Computed values

Crystal  Case  Theory  Result
gaseous Zr(vinyl)(OMe)3⁺  doublet, cation of: trimethoxo(vinyl)zirconium  ωB97X-D3(BJ)  center–ligand internuclear distance R(Zr–C) 2.499 Å; center–ligand internuclear distance R(Zr–O) 1.887 Å; min ∠C-Zr-O 102 °; maximum C-Zr-O angle 108 °; smallest oxygen–zirconium–oxygen angle 113 °; largest oxygen–zirconium–oxygen bond angle 115 °
gaseous Zr(tBu)Cl3⁻  doublet, anion of: (tert-butyl)trichlorozirconium  ωB97X-D3(BJ)  center–ligand internuclear distance R(Zr–C) 2.266 Å; center–ligand internuclear distance R(Zr–Cl) 2.445 Å; min ∠C-Zr-Cl 97 °; maximum C-Zr-Cl angle 122 °; smallest chlorine–zirconium–chlorine angle 105 °; largest chlorine–zirconium–chlorine bond angle 131 °
gaseous Zr(CH2tBu)Cl3  -  PBE0-D3(BJ)  Zr-L bond length (L bound through C) 2.176 Å; Zr-L bond length (L bound through Cl) 2.334 Å; IAO charge on the central Zr 1.31 e; Bader partial charge on the Zr centre 2.31 e
gaseous ZrMe(OMe)⁺  doublet, cation of: methoxo(methyl)zirconium  ωB97X-D3(BJ)  center–ligand internuclear distance R(Zr–C) 2.149 Å; d(Zr–O) 1.827 Å; bond angle ∠(C–Zr–O) 103 °
gaseous ZrMeF2⁻  singlet, anion of: difluoro(methyl)zirconium  ωB97X-D3(BJ)  d(Zr–C) 2.258 Å; center–ligand internuclear distance R(Zr–F) 1.958 Å; min ∠C-Zr-F 116 °; maximum C-Zr-F angle 120 °; fluorine–zirconium–fluorine angle 125 °
gaseous Zr(iPr)Cl3  name: trichloro(isopropyl)zirconium  ωB97X-D3(BJ)  center–ligand internuclear distance R(Zr–C) 2.162 Å; center–ligand internuclear distance R(Zr–Cl) 2.333 Å; bond angle ∠(C–Zr–Cl) 105 °; smallest chlorine–zirconium–chlorine angle 113 °; largest chlorine–zirconium–chlorine bond angle 114 °
gaseous ZrMe(NMe2)3  -  PBE0-D3(BJ)  Zr-L bond length (L bound through C) 2.263 Å; Zr-L bond length (L bound through N) 2.035 Å; IAO charge on the central Zr 1.37 e; Bader partial charge on the Zr centre 2.33 e
gaseous Zr(CH2SiMe3)Cl3⁻  doublet, anion of: trichloro(trimethylsilylmethyl)zirconium  ωB97X-D3(BJ)  center–ligand internuclear distance R(Zr–C) 2.255 Å; center–ligand internuclear distance R(Zr–Cl) 2.440 Å; min ∠C-Zr-Cl 97 °; maximum C-Zr-Cl angle 124 °; smallest chlorine–zirconium–chlorine angle 103 °; largest chlorine–zirconium–chlorine bond angle 132 °
gaseous Zr(iBu)4  -  PBE0-D3(BJ)  Zr-L bond length (L bound through C) 2.225 Å; IAO charge on the central Zr 1.43 e; Bader partial charge on the Zr centre 2.18 e